Calculated properties

We ran r2SCAN on r2SCAN+rVV10 geometries on the adsorbed product of the step O-Hf(NEtMe)3* + MeOH → O-Hf(NEtMe)2(OMe)* + HNEtMe (earlier: Hf(NEtMe)4 binds at O-H and loses NEtMe as HNEtMe) on α-cristobalite SiO₂(101) surface with 4.9 single silanol groups per nm² (adsorbate coverage of 0.61 per nm²) (remark: the product may have lower forms) and found that its ΔE_vac (adsorbate-covered minus adsorbate-free surface) is -0.32 eV.
We ran r2SCAN on r2SCAN+rVV10 geometries on reacted NF3 (split into FN (on Si) and 2 × F (on Si)) on H-terminated Si(100)-(2×1) (one H per dimer atom) (adsorbate coverage of 0.85 per nm²) (remark: other products may be lower) and found that its ΔE_vac (adsorbate-covered minus adsorbate-free surface) is 0.47 eV.
We ran r2SCAN on r2SCAN+rVV10 geometries on the adsorbed product of the step N-H* + SiH2I2 → N-SiH2I* + HI on β-Si3N4(0001) with 6.0 NH2 and 6.0 NH per nm² (coverage 0.67 per nm²) (remark: the product may have lower forms) and found that its ΔE_vac (adsorbate-covered minus adsorbate-free surface) is 0.56 eV.
We ran r2SCAN on r2SCAN+rVV10 geometries on intact adsorbed Ti(OiPr)4 on (0001)-oriented α-Al₂O₃ with its surface hydroxylated to 15.3 bridging OH per nm² (adsorbate coverage of 0.73 per nm²) and found that its ΔE_vac (adsorbate-covered minus adsorbate-free surface) is -0.35 eV.
We ran r2SCAN on r2SCAN+rVV10 geometries on the adsorbed product of the step O-H* + ZnEt2 → O-ZnEt* + C2H6 on hydroxylated (1̄11) face of monoclinic-phase HfO₂ bearing 2.3 terminal and 2.3 bridging OH groups per square nanometer (adsorbate coverage of 0.76 per nm²) (remark: the product may have lower forms) and found that its ΔE_vac (adsorbate-covered minus adsorbate-free surface) is -0.10 eV.
We ran r2SCAN on r2SCAN+rVV10 geometries on reacted NF3 (split into NO (with O from the slab, on O), F (on In and Zn) and 2 × F (on Ga)) on pristine am-InGaZnO₄ surface (adsorbate coverage of 0.86 per nm²) (remark: one small patch, and a learned potential made the glass; other products may be lower) and found that its ΔE_vac (adsorbate-covered minus adsorbate-free surface) is -0.11 eV.